First-principles data

When a neutral Ga vacancy in Ga2SbP (I-42d) is calculated with r2SCAN with the RPA's correction, the gallium vacancy energy E_vac with the random-phase approximation (RPA) correction is 3.46 eV.
We ran r2SCAN+rVV10 with the RPA's correction on a neutral vacancy on the Ga sublattice in GaAlSb₂ (I4̄2d, No. 122) and found that its gallium vacancy energy E_vac with the random-phase approximation (RPA) correction is 3.08 eV.